First-principles data

Q: What does DFT (r2SCAN) give for a Zn atom (bonded to 4 O; 3.96 Å from the defect) at an O vacancy holding two H (charge 0; as two H on metals; the missing O was bonded to 4 Zn; nearest metals Zn at 1.6 Å, Zn at 2.1 Å, Zn at 2.1 Å, Zn at 2.7 Å and Zn at 3.5 Å) in amorphous Ga-Zn oxide (Ga:Zn = 1:5) (remark: such values missed their lab check; a learned potential made the glass; includes a lasting rearrangement of the glass)?
A: The ⁶⁷Zn NMR quadrupolar coupling parameter C_Q is 23.8 MHz and the asymmetry ηQ of the quadrupole coupling tensor is 0.79.

Task: estimate the r²SCAN-D4/SMD//B3LYP-D4 with no outer waters result for the displacement of 2 H₂O from [Mn(C₂H₈N₂)(H₂O)₄]²⁺(aq) by C₂H₈N₂(aq) to form [Mn(C₂H₈N₂)₂(H₂O)₂]²⁺(aq) (ligand, in any protonation state: ethylenediamine) (remark: the same calculation in ωB97M-V/SMD missed its lab check; the method's mean absolute error on like measurements is 10.1 log units).
Answer: decadic logarithm of the complexation constant at 25 °C 7.1

Task: estimate the r²SCAN-D4/SMD//B3LYP-D4 result for the Si-N bond-breaking reaction in wet etching of silicon nitride by aqueous H₃PO₄ plus H₃O⁺ (cluster model Si(NHSiH₃)F₂-NHSiH₃) (associative route in 1 M pre-associated etchant with 3 extra explicit solvent waters) (remark: this method missed its lab check).
Answer: relative Gibbs energy of the pre-reactive complex (25 °C, separated reactants as zero) 28.7 kJ mol⁻¹, G(TS1) − G(separated reactants) for Si–O formation at 25 °C 51.9 kJ mol⁻¹, free energy of intermediate 1 (adduct) at 25 °C with respect to the separated reactants 11.9 kJ mol⁻¹, ΔG of the second intermediate vs. separated reactants (adduct, 25 °C) -4.2 kJ mol⁻¹ and relative Gibbs energy of the post-reaction complex (25 °C, separated reactants as zero) -43.2 kJ mol⁻¹

Task: estimate the DFT (r2SCAN) result for an O atom (bonded to 3 Ga; 2.72 Å from the defect) at an O vacancy (charge +2; the missing O was bonded to 3 Ga; nearest metals Ga at 2.0 Å, Ga at 2.2 Å, Ga at 2.6 Å, Ga at 3.1 Å and Ga at 3.4 Å) in amorphous-phase Ga₂O₃ (remark: such values missed their lab check; a learned potential made the glass).
Answer: ¹⁷O quadrupole coupling constant (C_Q) 6.94 MHz and asymmetry ηQ of the quadrupole coupling tensor 0.34

Q: What does rev-vdW-DF2 give for the band of the bend of OH bonded to Si (the higher in wavenumber of 2 such; one mode per cell) at the reacting site before the step Hf-O-H* + SiMe3(NMe2) → Hf-O-SiMe3* + HNMe2 (earlier: HfCl4 binds at O-H and loses Cl as HCl, then H2O replaces the grafted group's Cl with OH, releasing HCl (three times)) on alpha-cristobalite SiO₂ (101) surface carrying 4.9 × 10¹⁴ single silanols/cm² (slab model with a cell area of 1.6 nm²) (remark: not checked against measurements)?
A: The IR intensity per cell with the field normal to the surface is 29 km/mol.

Task: estimate the rev-vdW-DF2 result for an ordered monolayer of the phosphonic acid C12H11O3P (R-PO(OH)2 → RPO3H* + H*, R = biphenyl-4-yl, H* on a surface anion) on bare AlN(10-10) (4.32 molecules per nm², 2 per cell) (remark: this kind of calculation missed its lab check; such tilts were far too large; protons moved, so the layer isn't quite the equation's product; the molecules pull a cation off the surface, and may etch it).
Answer: mean chain tilt from the substrate normal 16.5 degrees

Task: estimate the r²SCAN+rVV10 result for one N2 molecule in amorphous GeS2 (at one cell's bottleneck, in a ring of 9 Ge and 9 S atoms, centred 2.42 Å from the nearest atom of the undisturbed glass, closest contact N to S 3.11 Å, at the transition state) (remark: a learned potential made the glass; the energy may include a settling of the glass).
Answer: highest harmonic normal-mode frequency of the gas species with the glass network fixed 2480 cm-1, 2nd largest harmonic wavenumber of the guest species with the host immobilized 170 cm-1, harmonic vibrational frequency of the guest's 3rd highest mode with the glass atoms frozen 150 cm-1, rigid-host harmonic frequency ω of guest mode 4 (in descending order of frequency) 110 cm-1 and rigid-host harmonic frequency ω of guest mode 5 (in descending order of frequency) 90 cm-1

Task: estimate the LAK ΔSCF on r²SCAN geometries result for a Ga atom (with a share of the trapped electrons; neighbours O at 1.89, 1.90 and 1.93 Å; nearest metal In at 2.76 Å; 2.39 Å from the defect) at interstitial H (charge -1; as a hydroxyl; nearest metals Ga at 2.4 Å, Zn at 2.4 Å, Ga at 2.5 Å, Ga at 2.5 Å and In at 2.8 Å) in amorphous In-Ga-Zn-O (In:Ga:Zn = 1:4:1) (remark: not checked against measurements; a learned potential made the glass; metals trap two of the electrons, and in HSE06 such forms are almost never as stable as charge +1; without the cell's charged background, about 0.2 eV higher per unit of positive charge).
Answer: Ga 2p chemical shift in binding energy, referenced to the average of all Ga sites in the defect-free film -0.35 eV

Task: estimate the rev-vdW-DF2 result for the transition state for Si diffusion into Rh(111) (1.8 Si nm⁻², linking the most stable surface site with the most stable site at a depth of 2.15–4.3 Å) (remark: the saddle leads to a state with a displaced host atom).
Answer: largest shift in a host atom's position 2.11 Å and elastic strain energy stored in the host lattice 5.84 eV

Task: estimate the HSE06 on r²SCAN geometries result for interstitial Cu at the Ga-core 90° Lomer dislocation in GaAs (#216) (Burgers vector 1/2⟨110⟩, line along ⟨110⟩, glide plane (001), core structure: 5/7 ring, one defect per 16.0 Å of line) (remark: the same calculation in r2SCAN missed its lab check in Si; includes the potential of a charged line, which depends on the cell; the crystal between the cell's cores is strongly sheared).
Answer: defect–dislocation binding energy for q = +1, positive for attraction 0.81 eV

Task: estimate the r²SCAN molecular dynamics result for the recoil ejection of Zr from the surface of hydroxylated monoclinic ZrO2(-111), with 4.5 bridging OH per nm² (kick along the outward normal to the Zr atom, which has 6 Zr-O bonds to the surface and lies 2.05 Å below the highest atom, 1.33 nm² cell at 0 K, one trajectory after a recoil of 23.0 eV, the departing fragment being the kicked atoms with any ligands that hung on them, less any that have broken away) (remark: may be off, as the trajectory didn't conserve energy well).
Answer: maximum decelerating force on the outgoing fragment 10.37 eV/Å and vertical rise of the escaping fragment at the force maximum 2.16 Å

Q: What does hybrid DFT (HSE06) give for interstitial O near the interface of amorphous HfO2 on amorphous InGaZn4O7 (0.1 Å into the amorphous InGaZn4O7 from interface 2, bonded to 2 O at charge +2, bonded to 1 Ga + 1 Hf + 1 Zn at charge -2) (remark: one site in one model; the glass itself may hold the carrier; this method missed its lab check; includes rebonding)?
A: The ΔQ = (Σ mi ΔR_i²)^½ between charge states +2 and +1 is 10.3 amu^½ Å.

Q: What does DFT (r2SCAN) give for an O atom (bonded to 1 In, 2 Ga and 1 Zn; to 2 Ga and 1 Zn without the defect; 3.31 Å from the defect) at an O vacancy (charge 0; the missing O was bonded to 2 Ga and 1 Zn; nearest metals Ga at 1.7 Å, Ga at 1.7 Å, Zn at 2.8 Å, Ga at 3.2 Å and Ga at 3.3 Å) in amorphous In-Ga-Zn oxide (In:Ga:Zn = 1:3:2) (remark: such values missed their lab check; a learned potential made the glass)?
A: The ¹⁷O quadrupole coupling constant (C_Q) is -3.15 MHz and the asymmetry ηQ of the quadrupole coupling tensor is 0.66.

Q: What does RPBE//rev-vdW-DF2 give for the reaction Al(N(CH3)2)2(iPr-amd)* → Al(N(CH3)2)(iPr-amd)* + N(CH3)2* on Al/Cu-terminated θ-CuAl2(101) (iPr-amd: N,N'-diisopropylacetamidinate) (remark: the reactant is unbound in this method, so this means little)?
A: The activation barrier relative to the adsorbed reactant is 0.28 eV.

Task: estimate the harmonic transition-state theory on r²SCAN+rVV10//rev-vdW-DF2 result for the decomposition of surface-bound CH₃CH(CH₃)OH to surface-bound CH₃CH(CH₃)O and H on Mo(110) with 10.7 coadsorbed F atoms per nm² (periodic surface cell of 1.12 square nanometres) (remark: the same calculation in rev-vdW-DF2 missed its lab check on clean surfaces' barriers; the layer has a lower arrangement that the search missed; the barrier may be too high, as the path starts above the reactants' lowest state; any barrier to entering the layer is left out; may be too fast, as any rise to the separated fragments isn't counted).
Answer: log10 of the reactive sticking probability at 300 °C, assuming no blocking by the layer 0.0

Q: What does r²SCAN+rVV10//rev-vdW-DF2 give for fluorine adatom on CN-precovered ruthenium (0001) (3.9 × 10¹⁴ CN per cm²) (periodic surface cell of 1.02 square nanometres) (remark: the same calculation in rev-vdW-DF2 missed its lab check on clean surfaces)?
A: The energy of adsorption (negative = exothermic) is -3.88 eV and the coverage-induced change in adsorption energy from the clean surface (positive if weaker) is 0.34 eV.

Q: What does DFT (r2SCAN) give for CoAl (#221) ((110) equi-biaxial tensile straining with free Poisson relaxation perpendicular to the plane) (remark: run without spin, though a magnetic state lies lower at the highest stress)?
A: The perpendicular strain ε⊥ at an in-plane biaxial strain of 0.8% is -0.4 %, the perpendicular strain ε⊥ at an in-plane biaxial strain of 2% is -1.0 %, the perpendicular strain ε⊥ at an in-plane biaxial strain of 4% is -2.0 %, the perpendicular strain ε⊥ at an in-plane biaxial strain of 6% is -3.1 %, the perpendicular strain ε⊥ at an in-plane biaxial strain of 8% is -4.3 % and the perpendicular strain ε⊥ at an in-plane biaxial strain of 10% is -5.6 %.

Q: What does PBE0-D3(BJ) on r²SCAN+rVV10 geometries give for the reaction Ge-Ge + CH3OH → Ge-OCH3 + H-Ge of one molecule with one Ge-Ge bond in amorphous GeSe (at one 2.55 Å bond picked for a low transition state, with the attacked Ge bonded to 1 Se and 3 Ge, and the leaving Ge to 3 Se and 1 Ge at angles of 110°, 110° and 127° to the bond) (remark: a learned potential made the glass)?
A: The computed gamma-point energy gap of the simulation cell before exposure to the molecule is 1.92 eV, the computed Γ-point electronic gap of the cell in the initial state (molecule in place, not yet reacted) is 1.80 eV and the computed Eg(Γ) of the product cell is 1.97 eV.

Task: estimate the PBEsol on HSE06 geometries result for Au on Si's site next to interstitial Cr in diamond cubic Si (Fd-3m) (charge -1, spin 2, about Cs symmetry, nucleus: Au with 4 Si at 2.32 to 2.48 Å and 1 Cr at 2.59 Å, part of the defect, 2.59 Å from the atom with the most spin) (remark: transition-metal guests' couplings missed their lab check; not a gapped ground state in this method; sensitive to the k-mesh; rough, as it's sensitive to the k-mesh).
Answer: ¹⁹⁷Au Fermi contact term a_iso 13.8 MHz and axial hyperfine constant b of the ¹⁹⁷Au nucleus (where A∥ = a + 2b) -1.20 MHz

Q: What does r²SCAN+rVV10 give for an F atom (bonded to 3 Cu of the surface) of the adsorbed product of the step MoF6 → MoF5* + F* on bare Cu(111) (coverage 1.14 per nm²) (remark: may be in another magnetic state; the product may have lower forms)?
A: The shortest F–Cu_surf bond distance is 2.04 Å, the longest adsorbate–surface F–Cu bond is 2.06 Å and the height relative to the topmost heavy atom of the surface before adsorption is 1.4 Å.

Q: What does DD-r²SCAN give for boron incorporated on the gallium sublattice adjacent to a gallium interstitial (B_Ga–Gaᵢ) in wurtzite GaN (#186) (lowest-energy configuration for each charge state) (remark: not checked against measurements)?
A: The algebraically smallest eigenvalue of Pij, the elastic dipole tensor, in the 0 charge state (positive if the crystal expands) is 16.8 eV, the intermediate eigenvalue of the elastic dipole tensor in charge state 0 (positive for lattice expansion) is 19.5 eV and the highest principal component of the elastic dipole tensor, P_max (charge state 0, positive for expansion of the host) is 24.3 eV.

Task: estimate the rev-vdW-DF2 result for Al(C₂H₅)₃ on Al-precovered (17.2 nm⁻²), Al-terminated Al₃Ta(110) (periodic surface cell of 1.4 square nanometres) (remark: this method missed its lab check on clean surfaces; an adsorbed state may be short-lived; it may split as it lands).
Answer: coverage-induced change in adsorption energy from the clean surface (positive if weaker) 0.46 eV

Task: estimate the rev-vdW-DF2 with HSE06 band edges result for an interstitial palladium atom (Pdᵢ) in wurtzite CdS (atoms exchanged with reservoirs of the pure elements) (remark: a lower state may be missing; not checked against measurements).
Answer: E_form (EF at midgap) 1.31 eV and equilibrium charge state for a mid-gap Fermi level 0.00 e

Task: estimate the ωB97X-D3(BJ) result for the ligand redistribution SiHCl₃(g) + In(CH₃)₃(g) → SiCl₃CH₃(g) + InH(CH₃)₂(g).
Answer: new Si–C bond length in the first product 1.84 Å, Mayer bond order of the new Si-C bond in the first product 1.18, partial atomic charge (Hirshfeld) on Si in product 1 0.36 e, In-H bond length in the second product (bond formed by the reaction) 1.74 Å, Mayer bond order between the newly bonded In and H atoms in the second product 0.93 and Hirshfeld charge of the indium atom in the second product 0.55 e

Task: estimate the HISS result for hafnium incorporated on the indium sublattice adjacent to an interstitial fluorine atom (Hf_In–Fᵢ) in InGaZnO₄ (#10) (cation-ordered model, 6-fold O-coordinated In site, mean neighbour distance 2.19 Å, spin moment 0 μB at charge +2 and 1 μB at charge +1) (remark: the same atoms are lower as another defect; a lower electronic state was found; from an extrapolated curve; such values missed their lab check).
Answer: lattice relaxation energy in charge state +1, starting from the relaxed structure of charge state +2 4.46 eV and HR factor, q = +1, starting at the q = +2 geometry 130

Q: What does PBEsol on HSE06 geometries give for an O vacancy with added 2 H (charge +2; 1.8 Å into the amorphous Al2O3 from the interface; nearest its centre are O at 1.3 Å, H at 1.3 Å and Al at 1.9 Å) in a stack of amorphous Al2O3 on amorphous SiO2 (remark: atoms' shifts narrowly missed their lab check; one small model of the interface; includes a wider rearrangement of the stack)?
A: The Al 2p ΔBE due to the defect (initial state, single atom, r = 4.7 Å from the defect centre) is 0.65 eV.

Task: estimate the DFT (r2SCAN) result for an O atom (bonded to 2 In and 1 Ga; 3.45 Å from the defect) at interstitial H (charge -1; as H on metal; nearest metals Ga at 1.6 Å, In at 2.8 Å, In at 3.1 Å, In at 3.3 Å and Ga at 3.3 Å) in amorphous In-Ga-Zn-O (In:Ga:Zn = 4:1:1) (remark: such values missed their lab check; a learned potential made the glass; usually not the lowest form at this charge).
Answer: ¹⁷O quadrupole coupling constant (C_Q) 5.42 MHz and asymmetry ηQ of the quadrupole coupling tensor 0.26

Task: estimate the ωB97X-D3(BJ) result for the gas-phase reaction MoCp2 + SiH3NHSiH3 → MoH(N(SiH3)2)Cp2 (second reactant: a molecular model of an imide bridge; surface modeled: silicon nitride).
Answer: H–N distance in the product (broken bond) 2.43 Å, Mayer bond order of the broken H-N bond in the product 0.00, r_Mo–H (new bond, product geometry) 1.66 Å, Mayer bond order of the new Mo-H bond in the product 0.80, r_Mo–N (new bond, product geometry) 2.13 Å and Mayer bond order of the new Mo-N bond in the product 0.67

Task: estimate the rev-vdW-DF2 result for the reaction IrCp(CO)2* → Ir(cyclo[CCHCHCHCH])(CO)2* + H* on Ir(111) precovered with 5.6 NH per nm² (1.61 nm² cell) (remark: this method missed its lab check on clean surfaces' barriers; the layer has a lower arrangement that the search missed; counts from the reactant's rearranged layer; the top may be too high, as its layer is in a higher form than the reactant's; the search may have missed a lower arrangement of the layer).
Answer: apparent activation barrier, referenced to the gas-phase reactant -1.07 eV

Task: estimate the DFT (r2SCAN) result for N-on-O substitutional defect near the amorphous Al₂O₃/amorphous InGaZn₄O₇ heterointerface (layer: amorphous InGaZn₄O₇, distance from interface 1: 6.4 Å, bonded atoms: 1 Ga + 1 In + 2 Zn) (remark: one site in one model; shallow levels aren't counted; a nearby site is lower; a lower state of another sort isn't counted; includes a wider rearrangement of the stack; a more oxidized form may be more stable).
Answer: stable charge state at the a-InGaZn₄O₇ VBM 5 e and charge state of lowest formation energy at the conduction band minimum of amorphous InGaZn₄O₇ -1 e

Task: estimate the r²SCAN molecular dynamics result for the recoil ejection of AlCl2 from the surface of (100) surface of aluminum, initially bare, with 18.9 chlorine atoms added per square nanometer (single 2.353 eV recoil event, entire AlCl₂ fragment knocked perpendicularly away from the surface, initially held by 2 Al–Cl bonds with its Al atom 1.30 Å lower than the highest atom, lateral cell area 1.27 nm², 0 K) (remark: may be off, as the trajectory didn't conserve energy well).
Answer: rise in potential energy 27.34 fs into the simulation 0.49 eV, rise in potential energy 58.51 fs into the simulation 0.90 eV, rise in potential energy 105.25 fs into the simulation 1.32 eV, rise in potential energy 362.38 fs into the simulation 1.48 eV, rise in potential energy 557.17 fs into the simulation 1.06 eV and rise in potential energy 716.89 fs into the simulation 0.67 eV

Task: estimate the r²SCAN on PBEsol geometries result for disorder due to antisite defects in Zr₂Si (#140) (S_LRO = 0.74, versus 1 for the ordered crystal and 0 for random site occupancy).
Answer: rough proportion of the projected density of states (PDOS) at the Fermi energy due to zirconium 96 % and rough proportion of the projected density of states (PDOS) at the Fermi energy due to silicon 4 %